Calculated properties

When an O atom (bonded to 2 In and 1 Zn; 3.49 Å from the defect) at interstitial H (charge -1; as a hydroxyl; nearest metals Zn at 2.5 Å, In at 2.7 Å, In at 2.7 Å, Zn at 3.1 Å and In at 3.3 Å) in low-density amorphous InGaZnO4 (5.24 g/cm³) is calculated with DFT-r2SCAN (remark: such values missed their lab check; a learned potential made the glass; it may ionize in a larger cell; metals trap two of the electrons, and in HSE06 such forms are almost never as stable as charge +1; includes a lasting rearrangement of the glass), the ¹⁷O QCC (C_Q) is 5.84 MHz and the asymmetry parameter η of the electric field gradient tensor is 0.53. When an O atom (bonded to 2 In, 1 Ga and 1 Zn at 1.87 to 2.35 Å) in amorphous In-Ga-Zn-O (In:Ga:Zn = 3:1:1) (defect-free, quenched sample 2) is calculated with DFT-r2SCAN (remark: such values missed their lab check; a learned potential made the glass), the ¹⁷O QCC (C_Q) is 2.74 MHz and the asymmetry parameter η of the electric field gradient tensor is 0.72.